Simulation summary

Calculations on an isolated slab with 6 metal-atom layers built from bulk ferroelectric Pca21 Hf₀.₅Zr₀.₅O₂ in the (001) orientation (polar axis c, Hf and Zr in alternate planes, at -3% biaxial strain, with 1 × (OH⁻ added on the positive face and H⁺ added on the negative face) per 25 Å² cell) with r2SCAN on r2SCAN+rVV10 geometries (remark: not checked against measurements; sensitive to the arrangement of H) yield a vacuum level of the positively polarized surface relative to the negatively polarized surface of -0.66 eV.

With r2SCAN+rVV10//rev-vdW-DF2, we obtain for the MoO(NH₂)Cl₂(ad) → MoO(HCl)(NH)Cl(ad) step on the Mo/N termination of β-Mo₂N(001) (remark: this method puts whole depositions too far uphill) a reaction energy with each species adsorbed separately of 2.63 eV.